DFT results

Calculations on ordered Mg₀.₂₅Zn₀.₇₅S₀.₂₅Se₀.₇₅ in P3m1 with r²SCAN yield a ΔHf of -1.0 eV atom⁻¹.
When In2O3 (Ia-3) is measured, the formation enthalpy is -925.79 kJ/mol (cubic, 298.15 K). Calculations on bixbyite In2O3 in Ia-3 with r2SCAN+D3(BJ)-ATM (remark: doubtful: it includes the strain energy of another functional's geometry) yield a ΔHf of -1.9 eV atom⁻¹.